First-principles data

Within r2SCAN, quasi-harmonic to first order, Y3Au3Sb4 [I-43d] is found to have a mean linear thermal expansion coefficient at room temperature from r2SCAN of 13.3 ppm/°C, a mean αL (r²SCAN, 300–1000 K) of 13.6 ppm/°C, a mode-averaged Grüneisen parameter at room temperature calculated with the r²SCAN functional of 2.06 and a (∂P/∂T)_V at room temperature (r2SCAN) of 3.41 MPa/K.
Ba2UN2S2 [I4/mmm] was studied in HSE, where its calculated minimum direct energy gap equals 1.29 eV.
Cl₃H₂K [No. 4] was studied in HSE, where its calculated energy band gap equals 7.05 eV.
CoLaSi [No. 129] was studied in r²SCAN (remark: the magnetic order is undecided), where its max. atomic moment equals 0.83 Bohr magnetons, its magnetic polarization J equals 0.00 T, its magnitude of the spin polarization at the Fermi level equals 0.0 % and its energy change from FM to the most stable non-FM ordering equals -4 meV per magnetic atom.
Mo₃Si₃Ti₂ [No. 42] was studied in r2SCAN+rVV10, where its current spin polarisation (positive for majority spin) equals 0.0 %, its electron group velocity at the Fermi surface equals 1.91 10⁵ m/s, its lowest plasma frequency ωp along any direction equals 1.67 eV, its ρλ figure of merit equals 25.9 10⁻¹⁶ Ω m², its best-axis ρλ product equals 18.7 10⁻¹⁶ Ω m² and its resistivity × electron MFP, worst axis equals 34.7 10⁻¹⁶ Ω m².
Within r2SCAN, for the best-conducting or the mean polarisation, Li2MgIn3 [Pmma] is found to have a lowest plasmon energy ħω_p (highest-conductivity or averaged polarization) of 11.53 eV.
Within r2SCAN+D4, NiAs-type ZrTe [P63/mmc] is found to have a total magnetic moment per atom of 0.00 μB/atom.
HfO₂Se₂Zr [No. 4] was studied in r2SCAN with independent particles and HSE06's gap, at 589 nm, where its Δn at 589 nm (for hν < direct Eg) equals 0.021 and its real part of the refractive index at 589 nm (provided the direct gap exceeds the photon energy) equals 2.87.
Ca₂FP [No. 166] was studied in r²SCAN, where its calculated minimum direct energy gap equals 1.69 eV.
YMo6Se8 [R-3] was studied in r²SCAN, where its atomic volume equals 20.6 Å^3/atom.
Within r2SCAN, of the electrons alone, at long wavelengths, I₅LiZn [No. 8] is found to have a birefringence of 0.624.
InGaSeS [P-3m1] was studied in r2SCAN with independent particles and rev-vdW-DF2's gap, where absorption reaches 1 per μm, where its photon energy at which the absorption coefficient reaches 1 μm⁻¹ equals 1.16 eV.
Within r²SCAN, KNaO₃Ti [No. 15] is found to have a high-frequency dielectric constant ε∞ of 3.12, a min. optical phonon freq. of 72 cm^-1, a highest zone-centre vibrational frequency including the LO shift of 866 cm^-1 and an inverse effective dielectric constant (1/ε∞ − 1/ε_0) of 0.225.
Within r²SCAN, Ba₄Pt₃Si [No. 187] is found to have a ΔEf of -0.69 eV atom⁻¹.
Within r2SCAN+rVV10, Cl₂Yb [No. 58] is found to have a ΔEf of -2.67 eV atom⁻¹. In the lab, Cl2Yb (Pbca) shows a formation enthalpy of -800 kJ/mol, or -2.76 eV/atom (298 K).
Within r2SCAN+rVV10 with independent particles and HSE06's gap, where absorption reaches 1 per μm, O₂S₃Sb₂Sr₂ [No. 15] (remark: by direct transitions alone, 0.12 eV above the indirect gap) is found to have a photon energy at which the absorption coefficient reaches 1 μm⁻¹ of 2.39 eV.